Calculated properties

[r2SCAN meta-GGA] orthorhombic BaMg₂Zn₃ (Cmcm): unscreened Drude plasma frequency ħω_p = 3.55 eV, lowest unscreened intraband plasma energy over electric-field directions = 3.42 eV, lowest bulk plasmon energy = 10.45 eV, plasmonic FOM (−Re ε/Im ε) at 633 nm = 0.47, solar-weighted absorptance of an optically thick sample = 32 %, fraction of daylight transmitted by a 10-nm-thick film = 21 %
[r2SCAN meta-GGA] orthorhombic C₂HfZr₂ (Immm): unscreened Drude plasma frequency ħω_p = 4.10 eV, lowest unscreened intraband plasma energy over electric-field directions = 3.10 eV, lowest bulk plasmon energy = 18.81 eV, solar-weighted absorptance of an optically thick sample = 52 %, fraction of daylight transmitted by a 10-nm-thick film = 37 %, energy width ΔE of the hyperbolic window = 0.00 eV
[r2SCAN meta-GGA] orthorhombic CaPtSr (Pnma): unscreened Drude plasma frequency ħω_p = 2.50 eV, lowest unscreened intraband plasma energy over electric-field directions = 2.42 eV, lowest bulk plasmon energy = 8.63 eV, plasmonic FOM (−Re ε/Im ε) at 633 nm = 0.75, solar-weighted absorptance of an optically thick sample = 43 %, fraction of daylight transmitted by a 10-nm-thick film = 45 %
[r2SCAN meta-GGA] tetragonal Ag₂GaZn (P4/mmm): unscreened Drude plasma frequency ħω_p = 8.02 eV, lowest unscreened intraband plasma energy over electric-field directions = 7.60 eV, lowest bulk plasmon energy = 11.32 eV, plasmonic FOM (−Re ε/Im ε) at 633 nm = 0.96, solar-weighted absorptance of an optically thick sample = 21 %, fraction of daylight transmitted by a 10-nm-thick film = 19 %
[r2SCAN meta-GGA] tetragonal Rh₄Ti (I4/m): unscreened Drude plasma frequency ħω_p = 3.91 eV, lowest bulk plasmon energy = 9.55 eV, plasmonic FOM (−Re ε/Im ε) at 633 nm = 0.42, solar-weighted absorptance of an optically thick sample = 27 %, fraction of daylight transmitted by a 10-nm-thick film = 8 %, energy width ΔE of the hyperbolic window = 0.00 eV
[r2SCAN meta-GGA] orthorhombic Mo₂TaW₅ (Pbam): unscreened Drude plasma frequency ħω_p = 6.72 eV, lowest unscreened intraband plasma energy over electric-field directions = 6.53 eV, lowest bulk plasmon energy = 15.54 eV, plasmonic FOM (−Re ε/Im ε) at 633 nm = 0.08, solar-weighted absorptance of an optically thick sample = 37 %, fraction of daylight transmitted by a 10-nm-thick film = 20 %
[r2SCAN meta-GGA] tetragonal ordered CaMg₀.₅Zn₀.₅ (P4/mmm): unscreened Drude plasma frequency ħω_p = 5.64 eV, lowest unscreened intraband plasma energy over electric-field directions = 5.43 eV, lowest bulk plasmon energy = 10.72 eV, plasmonic FOM (−Re ε/Im ε) at 633 nm = 0.35, solar-weighted absorptance of an optically thick sample = 32 %, fraction of daylight transmitted by a 10-nm-thick film = 35 %
[r2SCAN meta-GGA] Ba2Pd4Sn3As (P-4m2): unscreened Drude plasma frequency ħω_p = 3.78 eV, lowest unscreened intraband plasma energy over electric-field directions = 2.27 eV, lowest bulk plasmon energy = 11.26 eV, plasmonic FOM (−Re ε/Im ε) at 633 nm = 0.83, solar-weighted absorptance of an optically thick sample = 39 %, fraction of daylight transmitted by a 10-nm-thick film = 46 %